Task: estimate the DD-PBE0 on HSE06 geometries result for interstitial H in wurtzite GaN [P63mc] (charge 0, spin 1/2, about C3v symmetry, nucleus: Ga with 4 N at 1.94 to 1.95 Å, 4.06 Å from the atom with the most spin, mean of 3 alike) (remark: this charge is never the stable one).
Answer: quadrupole coupling eQVzz/h of ⁶⁹Ga 2.40 MHz and net spin on the atom (in its Voronoi cell) 0.014 electrons